TiN2 (P-6m2) was studied in r2SCAN, where its energy of formation equals -0.8 eV/atom.
ScTi4N5 (Immm) was studied in r2SCAN, where its energy of formation equals -2.0 eV/atom.
Within perturbation theory (r²SCAN), Ag2MgSnSe4 (Pc) (temperature: 300, bands: hse06, carriers: holes, doping: 19) is found to have an electronic permittivity, as AMSET was given it of 6.9.
Within r2SCAN, Rh2P (Fm-3m) is found to have a density of 9.42 g/cm³, an energy above competing phases of -214 meV/atom, a cohesive energy of 5.60 eV/atom and a states at Fermi level of 0.30 per eV per atom. Measurements on Rh2P (Fm-3m) find a density of 9.367 g/cm³ (x-ray).
V4P7 (P-4m2) was studied in r2SCAN (remark: the magnetic order is undecided), where its net moment equals 0.0 μB/atom.
Within r2SCAN, Cs2Se2S (Pmc2_1) is found to have a net moment of 0.0 μB/atom.
The (110) surface of Ru5Si3 (P4/mmm) was studied in r2SCAN, where its surface energy equals 2.0 J/m2.
Within r2SCAN, Tc3N (P-6m2) is found to have a density of 10.68 g/cm³, a cohesive energy of 5.96 eV/atom and a states at Fermi level of 0.563 per eV per atom.
LiPdBe4 (F-43m) was studied in r2SCAN, where its shear modulus equals 81 GPa and its Young's modulus equals 198 GPa.
Gd3RuN4 (Pmmm) was studied in r2SCAN, where its energy of formation equals -1.3 eV/atom.
GaSn2Br5 (I4/mcm) was studied in r²SCAN+rVV10, where its net moment equals 0.0 μB/atom.
Within r2SCAN, the (102) surface of TlPO3 (P-421c) is found to have a surface energy of 0.1 J/m2.
Within r2SCAN, alpha-AgGaO2 (R-3m) (carriers: holes, per-atom: 0.1) is found to have a superconducting temperature with 0.1 holes per atom in r2SCAN of 0.0 K, a superconducting temperature by anisotropic theory with 0.1 holes per atom in r2SCAN of 0.0 K, an electron-phonon coupling λ with 0.1 holes per atom in r2SCAN of 0.21 and a logarithmic mean energy of the phonons that couple with 0.1 holes per atom in r2SCAN of 29.4 meV.
Li4PdGeTe (R3m) was studied in r2SCAN, where its volume equals 18 Å³/atom.
Within r²SCAN+rVV10, for the best-conducting or the mean polarisation, Ba3LaZr2Ti2N8 (C2/m) is found to have an energy of the lowest plasmon for the best-conducting or the mean polarisation of 1.05 eV.
Be2SnGeP4 (Pmn2_1) was studied in HSE06, where its computed least direct gap equals 1.71 eV.
Within TASK, ScAlCO (P-3m1) is found to have a computed excess of the least direct gap over the band gap in TASK of 0.78 eV.
Within r2SCAN, MgB2O4 (R-3) is found to have a shear modulus of 92 GPa and a Young's modulus of 238 GPa.
The (02-21) facet of LiCoPd2Be14 (P3m1) (without spin polarization) was studied in r2SCAN, where its surface energy equals 2.3 J/m2.
Sc3HfN4 (Pm-3m) was studied in r2SCAN, where its width of the clear window above the lowest plasmon equals 0.73 eV, its width of the hyperbolic range of photon energy equals 0.00 eV, its chroma C* equals 31, its lightness L* equals 35, its redness a* equals -1 and its yellowness b* equals -31.
Within isotropic Eliashberg theory in r²SCAN, Nb3B2C2 (R-3m) (spin-orbit: if heavy) is found to have a superconducting temperature by isotropic Eliashberg theory of 4.4 K.
Within r2SCAN, BaAgCuSiTe4 (Cc) is found to have a shear modulus of 17 GPa and a Young's modulus of 45 GPa.
Within HSE06 with spin-orbit coupling where it matters, over all directions, Mg2SeS (R-3m) is found to have a mean electron mass of 0.50 m_e.
Within r2SCAN, Cs3KHf2O6 (P6_3/mcm) is found to have a bulk modulus of 86 GPa.